PBEsol on HSE06 geometries gives the (Y$_{Al}$–Y$_{Al}$) defect complex in corundum (alumina) (charge -1, spin 1/2, about C1 symmetry, nucleus: Al with 6 O at 1.79 to 2.05 Å, 4.91 Å from the atom with the most spin) a ²⁷Al quadrupolar coupling constant of -11.5 MHz and a N↑ − N↓ in the atom's Voronoi cell of 0.010 electrons.

DD-PBE0 on HSE06 geometries predicts that the (Ca$_{Al}$–Si$_{Al}$) defect complex in w-aluminum nitride (charge +1, spin 1/2, about C1 symmetry, nucleus: Al with 4 N at 1.86 to 1.90 Å, 1.9 Å from the atom with the most spin, the lower in isotropic coupling's size of 2 such) has a ²⁷Al quadrupolar coupling constant of 6.49 MHz and a N↑ − N↓ in the atom's Voronoi cell of -0.004 electrons.